Calculated properties

crystal; space group; system; theory; result
Ir2Ni5Pt7Ag2; I-42m; -; DFT (PBEsol); E_f 0.06 eV/atom
In7P2Sb5; Cm; neutral indium vacancy (VIn) (site 7 of 7), simulation box of 42 atoms; DFT (r2SCAN); "mean outward displacement of first-shell atoms from the defect site -0.347 Å; maximum change in position of a host atom 0.477 Å"
LaYAgZn; F-43m; (110) surface, 7.7 Å film; DFT-LDA; vacuum work function 3.37 eV
AuCuIn; I4mm; Sn substituting for In, 11.1% Sn; DFT (r2SCAN); "unit-cell parameter a 3.476 Å; cell length c 8.518 Å; average distance from the impurity site to the 10 nearest atoms 2.852 Å; ΔV_atom/V_atom 0.437 %"